Calculated properties

- BiAlO₃ [No. 54], (0 0 1) surface plane, film 9.8 angstroms in thickness: r²SCAN+D4 electron affinity 3.35 eV
- La₂AlSi [No. 38], (0 1 0) surface plane, film 4.5 angstroms in thickness: LDA (remark: doubtful) mean density of states in a window of roughly ±0.2 eV centred on E_F 1.229 states/eV per atom
- scrutinyite (PbO₂), Cr_Pb, 1 out of 8: r²SCAN (remark: doubtful) ΔV_atom/V_atom -1.296 %
- Ta5GaSi2 [I4/mcm], neutral Ga vacancy, 32-atom cell, from the pure elements: optB88-vdW (remark: doubtful: it includes the strain energy of another functional's geometry) energy of formation 3.83 eV
- Ca₂Nb₂SnGe [No. 63]: HSE06 (remark: doubtful: it includes the strain energy of another functional's geometry) mixing energy relative to CaNbGe and CaNbSn in the I4/mmm structure 18.26 meV atom⁻¹
- TaMoN [No. 129], As_N, x_As = 25%: rev-vdW-DF2 mean density of states in a window of roughly ±0.4 eV centred on E_F 0.428 states/eV per atom
- LaNiCu₂ [No. 160], (112̄0) surface plane, film 6.2 angstroms in thickness: vdW-DF3-opt1 mean density of states in a window of roughly ±0.2 eV centred on E_F 0.550 states/eV per atom
- PbZnTe₂ [No. 160], atomically thin sheet, 1L: r²SCAN+D3(BJ) calculated direct band gap 1.904 eV
- Ag₂In₄AsPTe₄ [No. 21]: HSE06 (remark: doubtful: it includes the strain energy of another functional's geometry) mixing energy relative to AgIn₂AsTe₂ and AgIn₂PTe₂ in the I4̄m2 structure -0.039 meV atom⁻¹
- CaCu₂GeSe₄ [No. 121], (1 0 0) surface plane, film 6.1 angstroms in thickness: r²SCAN+rVV10+SOC (remark: doubtful: it includes the strain energy of another functional's geometry) surface energy 0.74 J m⁻²
- CrRuIrGa [No. 216], (1 1 0) surface plane, film 10.5 angstroms in thickness: GGA-PBEsol (remark: not the ground state) mean density of states in a window of roughly ±0.2 eV centred on E_F 1.008 states/eV per atom, spin polarization near E_F 49.30 %, maximum local spin moment 2.171 Bohr magnetons
- Ba₄BiI₅ [No. 71], Vac_Ba (q = 0) (6-fold site), 30 atoms per supercell, pure elements as reference: MACE-MPA-0 (machine-learned potential) energy of formation 2.94 eV
- HfZrS₂Se₂ [No. 6], atomically thin sheet, 1L: rVV10 (remark: doubtful) electron effective mass m* 0.45 m_e
- CdSn₄Te₅ [No. 87], (1 0 0) surface plane, film 9.8 angstroms in thickness: GGA-PBEsol ionization potential (IP) 4.19 eV
- Pb4SnSe5 [C2/m], neutral Sn-on-Pb antisite (site 2 of 2), 30-atom cell: GGA-PBEsol calculated highest occupied to lowest unoccupied eigenvalue gap 0.085 eV
- Hf4Cu4Ge2Si2BiSb3 [Fmm2]: r²SCAN+SOC mean density of states in a window of roughly ±0.4 eV centred on E_F 0.223 states/eV per atom
- RuCu3Al6 [P3m1]: rSCAN mean density of states in a window of roughly ±0.4 eV centred on E_F 0.207 states/eV per atom
- Ca₂MgPd₃Sb₄ [No. 115], Caᵢ (q = 0), 30 atoms per supercell, pure elements as reference: HSE06 (remark: doubtful: it includes the strain energy of another functional's geometry) energy of formation 0.93 eV
- Hf₅FeSb₂ [No. 15], Zn_Fe, 1 out of 4: r²SCAN energy of substitution -0.23 eV
- YRu₂Zn₂C [No. 123]: GGA-PBEsol mean density of states in a window of roughly ±0.4 eV centred on E_F 0.474 states/eV per atom
- Ta5NbW6 [Immm]: LDA mean density of states in a window of roughly ±0.4 eV centred on E_F 0.735 states/eV per atom
- Nb₂Co₇ [No. 12], (0 0 1) surface plane, film 17.5 angstroms in thickness: HSE06 (remark: doubtful: the cells may be in different spin or electronic states, so their differences needn't come from the stated change) total magnetic moment per atom 1.23 μB/atom
- Hg₂Zn₂STe₃ [No. 8], Vac_Zn (q = 0) (next to 4 Te), 32 atoms per supercell, pure elements as reference: GGA-PBEsol (remark: doubtful) energy of formation 1.82 eV
- Hf2SSe3 [P21/m], sheet, 2 layers: GLLB-SC (remark: doubtful) electron effective mass m* 0.42 m_e
- BiNbO₄ [No. 2], H_O (site 8 of 8), x_H = 6.25%: r²SCAN a 5.555 Å, unit-cell parameter b 7.731 Å, c 7.801 Å, average distance from the impurity site to the 3 nearest atoms 2.311 Å, ΔV_atom/V_atom -0.980 %
- Pd8PtTe6 [Pm], middle pair: SevenNet-0 (machine-learned potential) defect–defect interaction energy (negative if attractive) -0.159 eV
- Ga₂SeS, Se_Ga (q = 0) (next to 1 Ga, 1 S and 2 Se) in a sheet, 32 atoms per supercell, pure elements as reference: r²SCAN+D3(BJ)-ATM (remark: doubtful: it includes the strain energy of another functional's geometry) energy of formation 3.11 eV
- CsRbPdS2 [Imm2]: r²SCAN hole effective mass (harmonic mean over directions) 1.298 m_e
- TiWN2 [P3m1], (11-20) surface, 6.1 Å film: r²SCAN WF 3.60 eV
- Rb₂HOCl [No. 11], (0 1 0) surface plane, film 8.8 angstroms in thickness: TASK ionization potential (IP) 4.88 eV
- TlGeI₃ [No. 62], Mg_Tl, 1 out of 8: r²SCAN (remark: doubtful: the result may have an error that comes from the set-up or the analysis) average distance from the impurity site to the 8 nearest atoms 3.331 Å
- CaW₂B₆ [No. 71], C_B (8-fold site), 1 out of 18: HSE06 mean density of states in a window of roughly ±0.4 eV centred on E_F 0.183 states/eV per atom